We ran r2SCAN+rVV10 on the copper cobalt gold selenide CuCoAuSe₃ [P3̄m1, No. 164] and found that its net magnetization is 0.00 μB/atom.

We ran r²SCAN on CaScCF [C2/m] and found that its net magnetization is 0.00 μB/atom.